Simulation summary

| compound | system | method | remark | result |
|---|---|---|---|---|
| gas-phase reaction e + SiCl<sub>3</sub>(SH) → SiCl<sub>2</sub>(SH) + Cl⁺ + 2e | - | CCSD(T)//ωB97X-D3(BJ) | not checked against measurements | thermochemical threshold energy at 0 K 17.54 eV |
| gas-phase ion-pair formation e⁻ + Ru(CO)4(thf) → Ru(CO)4⁻ + THF⁺ + e⁻ | thf: tetrahydrofuran | r²SCAN-D4//ωB97X-D3(BJ) | not checked against measurements | thermochemical threshold energy at 0 K 7.50 eV |
| (100)-oriented β-ZrF<sub>4</sub> surface | ligand transfer F* + AlCl(CH3)2 → CH3* + AlFCl(CH3), which hands CH3 to a top Zr atom (originally bonded to 6 F; already with 2 CH3 in place of as many F), 1.54 nm² slab cell | r²SCAN+rVV10 | the saddle may be that of another motion | zero-point correction to the activation barrier (from the adsorbed state) -0.02 eV; zero-point correction to the transition-state energy (relative to the separated reactants) 0.04 eV |
| non-crystalline In–Ga–Zn oxide with [In]:[Ga]:[Zn] = 1:2:1 | Ga atom (neighbours O at 1.82, 1.82, 1.85 and 1.86 Å; nearest metal In at 2.81 Å; 2.46 Å from the defect) at interstitial H (charge 0; as unbonded H; nearest metals Zn at 2.3 Å, Ga at 2.5 Å, Zn at 2.7 Å, Ga at 2.7 Å and In at 2.7 Å) | DFT-r2SCAN | a learned potential made the glass; this form is never the stable one in HSE06 | net s spin on the atom (in its PAW sphere) -0.003 electrons; net p spin on the atom (in its PAW sphere) -0.005 electrons; net d spin on the atom (in its PAW sphere) 0.001 electrons |